crystal	system	theory	remark	result
e + MgF → Mg+ + F- + e (ion-pair production, gas phase)	-	PBE0-D3(BJ)//ωB97X-D3(BJ)	not checked against measurements	reaction threshold energy from thermochemistry at 0 K 8.76 eV
C54 TiSi2(001) with 7.6 N atoms per nm², deposited at random and annealed	mean of 2 samples, 157 Å² surface cell, with a the shortest axis and c the longest	r2SCAN + Boltzmann transport	this method missed its lab check on pure metals; the bare face reconstructs in this cell	drift-momentum loss fraction 1 − p on electron scattering (specular = 0) 0.806; surface-scattering contribution to the resistivity–thickness product per surface, thick-film limit, averaged over current directions 13.24 μΩ cm nm; surface-scattering contribution to the resistivity–thickness product per surface, thick-film limit, current along [100] 14.45 μΩ cm nm; surface-scattering contribution to the resistivity–thickness product per surface, thick-film limit, current along [010] 12.02 μΩ cm nm
amorphous InGaZnO<sub>4</sub> quenched at 3 K/ps	Zn atom (bonded to 4 O; 3.94 Å from the defect) at an O vacancy holding one H (charge -1; as H on metal; the missing O was bonded to 1 Ga and 3 Zn; nearest metals Zn at 2.0 Å, Ga at 2.0 Å, In at 2.1 Å, Zn at 2.8 Å and Ga at 2.9 Å)	LAK on r2SCAN geometries	such values missed their lab check; a learned potential made the glass; metals trap two of the electrons, and in HSE06 such forms are almost never as stable as charge +1	⁶⁷Zn quadrupole coupling C_Q (eQV_zz/h) 19.9 MHz
amorphous SiO<sub>2</sub> with a surface OH density of 4.1 nm⁻²	C atom (in a molecule with no bond to the surface; bonded to 2 C and 2 Co) of intact adsorbed dicobalt hexacarbonyl tert-butylacetylene, adsorbed at an areal density of 0.69/nm²	r2SCAN ΔSCF on r2SCAN+rVV10 geometries	its lab check passed, but had no case like this; one small patch, and a learned potential made the glass; the surface is metastable, as it has a lower form	C 1s binding energy (referenced to the vacuum level of the adsorbate-free surface, calibrated to one measured line) 289.72 eV
Ir(111) with adsorbed C2	-	rev-vdW-DF2	this method missed its lab check	formation energy relative to CH<sub>4</sub>(g) and H<sub>2</sub>(g) 3.70 eV
bare Cu(111) surface	ordered monolayer of the phosphonic acid C11H23O3P (R-PO(OH)2 → RPO3H* + ½ H2, R = undec-10-enyl), areal density 4.55 nm⁻², 1-molecule supercell	r2SCAN+rVV10 on rev-vdW-DF2 geometries	this kind of calculation missed its lab check; such changes were mostly too negative	change in work function after coating (Δφ) -0.72 eV
gaseous IrCp(cod)	name: (1,5-cyclooctadiene)(cyclopentadienyl)iridium	ωB97X-D3(BJ)	-	minimum center–ligand bond length r(Ir–C) 2.089 angstrom; maximum centre-to-ligand Ir–C distance 2.283 angstrom; Cp-Ir-cod angle 180 degrees
nitrided SiO2 on Si0.75Ge0.25(110) strained to Si	Si atom (bonded to 4 Si at 2.31 to 2.42 Å; 0.9 Å into the Si0.75Ge0.25 from the interface) in a stack	PBEsol ΔSCF on HSE06 geometries	atoms' shifts narrowly missed their lab check; one small model of the interface; the frozen core made Si's shifts 12% too large in test molecules	Si 2p binding energy shift relative to the average inside the Si<sub>0.75</sub>Ge<sub>0.25</sub> layer -0.19 eV; Si 2p BE shift due to initial-state effects, relative to the average BE inside the Si<sub>0.75</sub>Ge<sub>0.25</sub> -0.36 eV; final-state term of ΔE<sub>B</sub>(Si 2p) relative to the mean line in the Si<sub>0.75</sub>Ge<sub>0.25</sub> interior 0.17 eV
amorphous SiOCN (hydrogen content 11 at.%, cell composition Si<sub>40</sub>O<sub>40</sub>N<sub>18</sub>C<sub>10</sub>H<sub>14</sub>)	reaction Si-O + H2O → Si-OH + H-O of one molecule with one Si-O bond, scission of a representative 1.62 Å bond, with 3 O and 1 N around the attacked silicon and 2 Si subtending 120° at the leaving oxygen	r2SCAN+rVV10	barely checked against measurements; the glass is a bond-switching model; probably about 0.2 eV too low, to judge by coupled cluster on molecules; the attacked bond doesn't fully break	energy of the transition state with respect to the separated reactants (free molecule and glass) 1.61 eV; E<sub>TS</sub> − E(lowest state of the molecule beside the bond) 2.26 eV
amorphous gallium-zinc oxide (5:1 Ga:Zn)	O atom (bonded to 2 Ga and 1 Zn; 3.73 Å from the defect) at an O vacancy holding one H (charge +1; as H on metal; the missing O was bonded to 2 Ga and 2 Zn; nearest metals Ga at 1.9 Å, Zn at 2.0 Å, Zn at 2.3 Å, Ga at 2.4 Å and Ga at 3.2 Å)	r2SCAN meta-GGA	not checked against measurements; a learned potential made the glass; without the cell's charged background, about 0.2 eV higher per unit of positive charge; with the core hole its sign may differ	O 1s binding energy shift without final-state effects, relative to the O average in the defect-free film -0.22 eV; O 1s binding energy shift without final-state effects, relative to the same atom in the absence of the defect 0.24 eV
rock-salt Al<sub>0.67</sub>Sc<sub>0.33</sub>N with 18.8% Ti substitution and 6.25% compensating cation vacancies (both per cation site)	zero pressure, one Al<sub>20</sub>Sc<sub>16</sub>Ti<sub>9</sub>N<sub>48</sub> SQS	HSE06 on r2SCAN+rVV10 geometries	this method missed its lab check	calculated E<sub>g</sub> (counting any defect levels) 1.14 eV
non-crystalline In–Ga–Zn oxide with [In]:[Ga]:[Zn] = 2:1:1	hydroxyl's H at an O vacancy holding two H (charge +2)	HSE06 on r2SCAN geometries	such values missed their lab check, which had only other elements; a learned potential made the glass; some sites include a lasting rearrangement of the glass	average absolute value of C_Q(²H) across 7 sites 0.235 MHz; min abs(C_Q) for ²H over 7 sites 0.177 MHz; maximum magnitude of the ²H quadrupolar coupling constant C_Q over 7 sites 0.292 MHz; ²H C_Q magnitude std. dev. (1σ, 7 sites) 0.043 MHz